At the DFT (PBEsol) level, the (11-20) surface of LiBaBi (P-6m2, no. 187) (7.3 Å film) shows a surface energy of 0.67 J/m2.